First-principles data

trigonal InScYN3 (space group P3m1) by GW (G0W0@LDA) => computed energy band gap 2.17 eV
tetragonal AgCs2AsBr6 (space group P4/mmm) by PBEsol+SOC => computed energy band gap 0.00 eV
monoclinic Au (space group C2/m) by DFT (PBE) => computed energy band gap 0.00 eV; vs experimental value: Au (phase not stated): band gap = 0 eV (a metal, no gap)
w-BN (space group P63mc), [11-20] axis strained uniaxially by -3% by HSE06@PBE => computed energy band gap 6.29 eV; vs experimental value: unstrained BN (phase not stated): band gap = 6.0 eV (indirect)